Formula; Symmetry; System; Method; Result
Sr2BN2Cl; Pnma; temperature: 600 K; r²SCAN; "lattice thermal conductivity along the a axis within a single 100 nm grain 0.89 W/m-K; phonon thermal conductivity in the b direction inside one 100 nm grain 1.5 W/m-K; c-axis lattice thermal conductivity of a single 100 nm grain 0.81 W/m-K"
MnBaAsF; P4/nmm; -; r²SCAN; "% change in a per 1% change in cell volume 0.30; percent change in lattice parameter c per 1% change in volume 0.39"
TiZnO3; R-3c; -; HSE; "electronic contribution to the dielectric constant 5.47; index of refraction (n) 2.34; optical birefringence 0.009; reflectance R (hν < Eg) 0.161; electronic polarizability αe 7.31 Å³ per formula unit"
AlMgLa3SrO8; Amm2; conduction-band electrons; r2SCAN+SOC; "maximum power factor per unit relaxation time (PF/τ) at room temperature 3.3 ×10¹⁰ W/(m K² s); maximum power factor per unit relaxation time (PF/τ) at 600 K 9.0 ×10¹⁰ W/(m K² s); maximum power factor per unit relaxation time (PF/τ) at 900 K 16 ×10¹⁰ W/(m K² s)"
PrNaO2; I4_1/amd; -; r²SCAN; maximum polar-mode LO frequency ωLO 568 cm-1
BiAsTeSe2; R3m; at 300 K; r2SCAN+rVV10; "50% thermal conductivity accumulation frequency 30 cm-1; 90% thermal conductivity accumulation frequency 107 cm-1"
ZnCdTe2; I-42d; conduction-band electrons; HSE06+SOC; "S (900 K, doping 1e+18 cm⁻³) -360 μV K⁻¹; S (900 K, doping 1e+19 cm⁻³) -178 μV K⁻¹; S (900 K, doping 1e+20 cm⁻³) -73 μV K⁻¹"
WV2O8; Cm; -; r²SCAN; "spontaneous electric polarisation (Ps) 32.1 μC cm⁻²; switching energy barrier ΔE (upper limit) 24.8 meV per atom; upper bound on the polar well depth 24.8 meV per atom; upper bound on the theoretical polarization switching field 15.3 MV/cm; E_nonpolar − E_polar 24.8 meV per atom"